Computed values

When gaseous BMe2(OtBu) is calculated with PBE0-D3(BJ), the μ is 1.43 D, the E_HOMO is -7.77 eV, the calculated H-L gap is 7.54 eV, the zero-point vibrational energy is 536.5 kJ/mol, the entropy at 298 K and standard pressure is 422 J/(mol K) and the ω of the strongest IR band (harmonic) is 1382 cm⁻¹.
When gaseous RhMe(CO)3 (name: tricarbonyl(methyl)rhodium) is calculated with ωB97M-V without VV10//ωB97X-D3(BJ), the molecular dipole moment is 0.52 D.
We ran PBE0-D3(BJ) on gaseous RhI (remark: spin-orbit coupling is treated only roughly) and found that its μ is 4.78 D, its E_HOMO is -6.39 eV, its calculated H-L gap is 2.98 eV, its zero-point vibrational energy is 1.3 kJ/mol, its entropy at 298 K and standard pressure is 269 J/(mol K) and its ω of the strongest IR band (harmonic) is 215 cm⁻¹.
We ran ωB97X-D3(BJ) on gaseous BH2OC(CH3)(CHC(CH3)(O)) and found that its molecular dipole moment is 5.10 D.
We ran ωB97M-V without VV10//ωB97X-D3(BJ) on gaseous SbH2(NEtMe) (name: (ethylmethylamido)dihydridoantimony) and found that its molecular dipole moment is 0.68 D.
When gaseous GaHEt (name: ethylhydridogallium) is calculated with ωB97M-V without VV10//ωB97X-D3(BJ), the molecular dipole moment is 0.81 D.
We ran PBE0-D3(BJ) on gaseous MoCl3 and found that its permanent dipole moment is 0.00 D, its E_HOMO is -7.32 eV, its calculated H-L gap is 3.84 eV, its ZPE is 9.2 kJ/mol and its entropy S°(T) at T = 298 K is 345 J/(mol K).
We ran PBE0-D3(BJ) on gaseous TaH(NMe2)4 and found that its μ is 1.84 D, its E_HOMO is -5.89 eV, its calculated H-L gap is 5.59 eV, its zero-point vibrational energy is 879.4 kJ/mol, its entropy at 298 K and standard pressure is 606 J/(mol K) and its ω of the strongest IR band (harmonic) is 2978 cm⁻¹.